First-principles data

* an O vacancy near the interface of amorphous Al2O3 on amorphous In3GaZn2O8, 2.8 Å into the amorphous In3GaZn2O8 from interface 2, at a site bonded to 1 Ga + 1 In + 1 Zn: HSE06 hybrid DFT (remark: one site in one model; one charge is only metastable; the glass itself may hold the carrier; includes a wider rearrangement of the stack; not converged with the cell's size; a lower structure may be missing; this method missed its lab check; includes rebonding) vertical transition level relative to the a-In<sub>3</sub>GaZn<sub>2</sub>O<sub>8</sub> valence band maximum, q = +1 → +2 1.11 eV, reorganization energy in the final charge state, q = +1 → +2 1.98 eV, mass-weighted displacement ΔQ between charge states +2 and +1 44.5 amu^½ Å
* H interstitial near the amorphous HfO<sub>2</sub>/amorphous In<sub>3</sub>GaZn<sub>2</sub>O<sub>8</sub> interface, 6.2 Å from interface 2 in a-HfO<sub>2</sub>, bonded to 1 O for q = +1 and to 3 Hf for q = -1: HSE06 hybrid DFT (remark: one site in one model; one charge is only metastable; the H stays a proton, with its electrons on the stack's own atoms; a charge may be bound only by the small cell; this method missed its lab check; includes rebonding) vertical transition level relative to the a-In<sub>3</sub>GaZn<sub>2</sub>O<sub>8</sub> valence band maximum, q = 0 → +1 2.79 eV, reorganization energy in the final charge state, q = 0 → +1 3.10 eV, mass-weighted displacement ΔQ between charge states +1 and 0 14.6 amu^½ Å